Computed values

## ZnGa2SnP4 in Pmn21
r²SCAN results
volume: 21.4 Å^3/atom

## Bi8SiF6 in C2/c
r²SCAN results
elastic shear modulus: 7 GPa
Young's modulus (Y): 19 GPa

## NaInSb2 in P-421m, temperature: 600, bands: hse06, carriers: electrons, doping: 19
phonons at Γ and the response to a field (r2SCAN+rVV10) results
static relative permittivity supplied to AMSET: 17.8
effective polar phonon frequency in energy units: 15 meV

## Cu4Au3 in Immm
r²SCAN results
enthalpy of formation: -0.05 eV per atom

## InAl11O17 in P63/mmc
r²SCAN results
ρ_calc: 3.67 g cm⁻³
formation energy ΔEcp relative to the most competing phases: 38 meV atom⁻¹
E_coh: 6.26 eV per atom

## ZnGa4S7 in C2
r²SCAN results
ρ_calc: 3.70 g cm⁻³
E_coh: 3.65 eV per atom

## Pt2HfO6 in Pmn21
r2SCAN, at 300 K with vibrations results
phonon-corrected volume V at 300 K from the r2SCAN meta-GGA: 11.43 Å^3/atom

## Dy2PS in R-3m
r²SCAN results
elastic shear modulus: 64 GPa
Young's modulus (Y): 158 GPa

## HfTe5 in Cmcm
r2SCAN+D4 results
bulk modulus B: 23 GPa

## RbKAuSb in Pmmn
r2SCAN+rVV10 with independent particles and HSE06's gap results
variation of the optical absorption onset with polarisation: 0.59 eV
high-frequency dielectric constant ε∞ in the independent-particle approximation: 7.38
theoretical maximum solar cell efficiency for a film 30 nm thick: 9.8 %
α at λ = 589 nm: 1.43 per μm

## ScCo4Cd in F-43m
r²SCAN results
net magnetization: 1.00 μ_B/atom

## Zn5Be4Fe3Si6O24 in P1
r2SCAN+U, Reuss's bound at 300 K results
r2SCAN+U Reuss bulk modulus BR at 300 K: 129.7 GPa

## CaMg2P2(10-11) in P-3m1
r²SCAN results
surface energy: 0.67 J m-2

## Na2NiHfO4 in P2/m, transition: Néel
r2SCAN+U fit to orders, Monte Carlo results
Néel temperature from energy mapping: 11 K

## Sc3O2S2 in P-6m2
r²SCAN results
λ × mean-squared phonon energy from r2SCAN (SOC correction included, if any): 464 meV²
ω_log: 30.8 meV

## CoScTe in F-43m
HSE06 results
calculated band gap: 1.29 eV

## Ge2Sb2S7 in Fdd2
r²SCAN results
net magnetization: 0.00 μ_B/atom

## CaN4 in I4/mmm
r²SCAN results
volume: 13.5 Å^3/atom

## Y5RhAu9 in Cm
r²SCAN results
net magnetization: 0.00 μ_B/atom

## Lu4HfGe2O12 in C2/m
HSE06 results
enthalpy of formation: -3.10 eV per atom

## ScMnCo4Al2 in P4/mmm
r²SCAN results
formation energy ΔEcp relative to the most competing phases: 29 meV atom⁻¹
density of states at the Fermi level: 0.16 per eV per atom

## Ni6CrO8 in Fm-3m
r2SCAN+U+rVV10 results
calculated band gap: 0.50 eV

## PtTiO4 in I41md, temperature: 300
r2SCAN+U results
maximum directional κL at 300 K from the r2SCAN+U phonon Boltzmann transport equation: 21.17 W/m·K
average lattice thermal conductivity of the isotopically pure crystal at 300 K (BTE, r2SCAN+U): 18.32 W/m·K
four-phonon contribution to the total scattering rate of heat-carrying phonons at 300 K (BTE, r2SCAN+U): 4.7 %
thermal-conductivity-weighted median phonon mean free path Λ50 at 300 K (Boltzmann transport, r2SCAN with Hubbard U): 73.5 nm
κph,a (300 K, r2SCAN+U BTE): 16.76 W/m·K
lattice contribution to the thermal conductivity along b at 300 K (Peierls–Boltzmann equation, r2SCAN with a Hubbard U correction): 16.76 W/m·K

## CaPb4Te5 in I4/m
r2SCAN+rVV10 results
enthalpy of formation: -0.77 eV per atom